Simulation summary

CaZrO2Se [P4/mmm]
functional: DFT (LDA)
minimum optical phonon frequency ω_min at the Γ point (imaginary modes negative): -240.4 1/cm